Tc on Ga's site in wurtzite GaN [P63mc] (net spin 2 μB at charge +2 and 1 μB at charge +1) was studied in HISS + one-dimensional multiphonon theory with HSE06 coupling (remark: such values missed their lab check badly, and real capture can be far faster), where its direct MPE hole capture cross section at 300 K (initial charge +1) equals 2.4e-23 cm².
Si on N's site in β-Si3N4 [P63/m] (on the N site with 3 Si neighbours at a mean 1.74 Å, net spin 1 μB at charge 0 and 0 μB at charge -1, in a metastable form at charge 0) was studied in HSE06 + one-dimensional multiphonon theory (remark: one charge is never the lowest (negative U); from an extrapolated curve; other routes probably dominate; depends on where the coupling is taken; such values missed their lab check badly, and real capture can be far faster), where its direct MPE hole capture cross section at 300 K (initial charge -1) equals 5.1e-19 cm², its direct MPE hole capture cross section at 150 K (initial charge -1) equals 3e-19 cm², its direct MPE hole capture cross section at 450 K (initial charge -1) equals 1.2e-18 cm², its direct multiphonon hole capture coefficient at 300 K for the defect in charge state -1 equals 5.9e-12 cm³/s and its Ea of the hole-capture cross-section σp(T) around 300 K (initial charge state q = -1) equals 0.04 eV.
A complex of a Sn substitutional on Ga and H at an interstitial site in monoclinic GaInO₄Zn [P2/m] (with its cations ordered, net spin 1 μB at charge +1 and 0 μB at charge 0, in a metastable form at charge +1) was studied in HSE06 + one-dimensional multiphonon theory (remark: one charge is never the lowest (negative U); the pair isn't bound at some charges; one vibration describes it poorly; near or past the s-wave limit, so it only shows fast capture; such values missed their lab check badly, and real capture can be far faster), where its electron-capture cross section of the +1 charge state at 300 K, direct multiphonon process equals 1e-12 cm², its electron-capture cross section of the +1 charge state at 150 K, direct multiphonon process equals 2.2e-12 cm², its electron-capture cross section of the +1 charge state at 450 K, direct multiphonon process equals 6e-13 cm², its electron trapping coefficient at 300 K via direct multiphonon emission, trap charge state +1 prior to capture equals 2.3e-05 cm³/s and its Ea of the electron capture cross section around 300 K, defect initially in charge state +1 equals -0.03 eV.
A complex of a Sn substitutional on Hf and an O vacancy in m-HfO₂ (on the O site with 3 Hf neighbours at a mean 2.08 Å, net spin 0 μB at charge +2 and 1 μB at charge +1, in a metastable form at charge +1) was studied in r2SCAN + one-dimensional multiphonon theory with HSE06 coupling (remark: one charge is never the lowest (negative U); near or past the s-wave limit, so it only shows fast capture; such values missed their lab check badly, and real capture can be far faster), where its electron-capture cross section of the +2 charge state at 300 K, direct multiphonon process equals 1.5e-13 cm².
A Ga vacancy in β-Ga₂O₃ (on the Ga site with 4 O neighbours at a mean 1.84 Å, net spin 2 μB at charge +1 and 1 μB at charge 0) was studied in r2SCAN + one-dimensional multiphonon theory with HSE06 coupling (remark: the same atoms are lower as another defect; one charge is never the lowest (negative U); the spin is unsure; the host also self-traps holes; from an extrapolated curve; such values missed their lab check badly, and real capture can be far faster), where its direct MPE hole capture cross section at 300 K (initial charge 0) equals 1.1e-15 cm².
A Tc substitutional on Ga in CuAu-type As₂GaIn (net spin 1 μB at charge +1 and 0 μB at charge 0) was studied in HISS + one-dimensional multiphonon theory with HSE06 coupling (remark: other routes probably dominate; such values missed their lab check badly, and real capture can be far faster), where its direct MPE hole capture cross section at 300 K (initial charge 0) equals 3.5e-19 cm².
Be at an interstitial site in diamond cubic Si [Fd3̄m] (net spin 1 μB at charge +1 and 0 μB at charge 0, in a metastable form at charge 0) was studied in r2SCAN + one-dimensional multiphonon theory with HSE06 coupling (remark: from an extrapolated curve; other routes probably dominate; such values missed their lab check badly, and real capture can be far faster), where its electron-capture cross section of the +1 charge state at 300 K, direct multiphonon process equals 6.4e-14 cm².
Within HISS + one-dimensional multiphonon theory with HSE06 coupling, an O substitutional on P in zinc-blende GaP [F4̄3m] (net spin 1 μB at charge 0 and 0 μB at charge -1) (remark: one vibration describes it poorly; from an extrapolated curve; other routes probably dominate; such values missed their lab check badly, and real capture can be far faster) is found to have a direct MPE hole capture cross section at 300 K (initial charge -1) of 3.9e-16 cm².
Within HSE06 + one-dimensional multiphonon theory, a Ni substitutional on Al in wurtzite AlN [P6₃mc] (net spin 2 μB at charge -1 and 1 μB at charge -2) (remark: other routes probably dominate; such values missed their lab check badly, and real capture can be far faster) is found to have an electron-capture cross section of the -1 charge state at 300 K, direct multiphonon process of 1.6e-19 cm², an electron-capture cross section of the -1 charge state at 150 K, direct multiphonon process of 3.7e-20 cm², an electron-capture cross section of the -1 charge state at 450 K, direct multiphonon process of 3.1e-19 cm², an electron trapping coefficient at 300 K via direct multiphonon emission, trap charge state -1 prior to capture of 3.4e-12 cm³/s and an Ea of the electron capture cross section around 300 K, defect initially in charge state -1 of 0.05 eV.
A substitutional S atom in diamond-cubic Ge (net spin 0 μB at charge +2 and 1 μB at charge +1) was studied in r2SCAN + one-dimensional multiphonon theory with HSE06 coupling (remark: other routes probably dominate; such values missed their lab check badly, and real capture can be far faster), where its direct MPE hole capture cross section at 300 K (initial charge +1) equals 2e-20 cm².
Within HSE06 + one-dimensional multiphonon theory, interstitial C in alpha-quartz SiO2 [P3221] (net spin 1 μB at charge -1 and 0 μB at charge -2) (remark: the repulsion is overstated; depends on where the coupling is taken; such values missed their lab check badly, and real capture can be far faster) is found to have an electron-capture cross section of the -1 charge state at 300 K, direct multiphonon process of 6.2e-21 cm², an electron-capture cross section of the -1 charge state at 150 K, direct multiphonon process of 2.6e-22 cm², an electron-capture cross section of the -1 charge state at 450 K, direct multiphonon process of 2.7e-20 cm², an electron trapping coefficient at 300 K via direct multiphonon emission, trap charge state -1 prior to capture of 1e-13 cm³/s and an Ea of the electron capture cross section around 300 K, defect initially in charge state -1 of 0.10 eV.
Au at an interstitial site in 4H-CSi (net spin 0 μB at charge +1 and 1 μB at charge 0, in a metastable form at charge +1) was studied in HSE06 + one-dimensional multiphonon theory (remark: one charge is never the lowest (negative U); from an extrapolated curve; such values missed their lab check badly, and real capture can be far faster), where its electron-capture cross section of the +1 charge state at 300 K, direct multiphonon process equals 3.1e-14 cm², its electron-capture cross section of the +1 charge state at 150 K, direct multiphonon process equals 3.4e-14 cm², its electron-capture cross section of the +1 charge state at 450 K, direct multiphonon process equals 3.2e-14 cm², its electron trapping coefficient at 300 K via direct multiphonon emission, trap charge state +1 prior to capture equals 6.1e-07 cm³/s and its Ea of the electron capture cross section around 300 K, defect initially in charge state +1 equals 0.00 eV.
Within r2SCAN + one-dimensional multiphonon theory with HSE06 coupling, a Rh substitutional on Si in zinc-blende GeSi (an ordered alloy, net spin 1 μB at charge 0 and 0 μB at charge -1) (remark: the same atoms are lower as another defect; the carrier changes its orbital on the way; a real capture probably passes through an excited state; from an extrapolated curve; other routes probably dominate; such values missed their lab check badly, and real capture can be far faster) is found to have a direct MPE hole capture cross section at 300 K (initial charge -1) of 4.4e-19 cm².
Within HSE06 + one-dimensional multiphonon theory, Pt on Hf's site in HfZrO4 [Pc] (net spin 0 μB at charge -2 and 1 μB at charge -3, in a metastable form at charge -3) (remark: one charge is never the lowest (negative U); such values missed their lab check badly, and real capture can be far faster) is found to have an electron-capture cross section of the -2 charge state at 300 K, direct multiphonon process of 3.3e-19 cm², an electron-capture cross section of the -2 charge state at 150 K, direct multiphonon process of 2.2e-20 cm², an electron-capture cross section of the -2 charge state at 450 K, direct multiphonon process of 1.3e-18 cm², an electron trapping coefficient at 300 K via direct multiphonon emission, trap charge state -2 prior to capture of 2.9e-12 cm³/s and an Ea of the electron capture cross section around 300 K, defect initially in charge state -2 of 0.09 eV.
A N substitutional on O in wurtzite OZn [P6₃mc] (net spin 1 μB at charge 0 and 0 μB at charge -1) was studied in r2SCAN + one-dimensional multiphonon theory with HSE06 coupling (remark: this level is far from its measurements; from an extrapolated curve; other routes probably dominate; near or past the s-wave limit, so it only shows fast capture; depends on where the coupling is taken; such values missed their lab check badly, and real capture can be far faster), where its direct MPE hole capture cross section at 300 K (initial charge -1) equals 9.9e-14 cm².
An Ir substitutional on Al in alpha-Al₂O₃ (net spin 0 μB at charge 0 and 1 μB at charge -1) was studied in HISS + one-dimensional multiphonon theory with HSE06 coupling (remark: from an extrapolated curve; such values missed their lab check badly, and real capture can be far faster), where its electron-capture cross section of the 0 charge state at 300 K, direct multiphonon process equals 3.1e-15 cm².